crystal  system  functional  remark  net QTAIM charge on the adsorbate [e]  work function shift upon adsorption [eV]  ω_max of the adsorbate (harmonic) [cm⁻¹]
Rh(EtCp)(CO)2 adsorbed on Rh(111) precovered with 10.2 H per nm²  1.57 nm² cell  rev-vdW-DF2  -  -0.01  -0.77  3158
IrH(PF3)4(ads) on N-precovered Ir(111) with an N areal density of 3.7 × 10^14 cm⁻²  1.61 nm² cell  rev-vdW-DF2  an adsorbed state may be short-lived  -0.08  -0.30  1849
CH2OH on PF3-precovered Ru(0001) (2.9 PF3/nm²)  1.02 nm² cell  rev-vdW-DF2  -  -0.19  -0.33  3540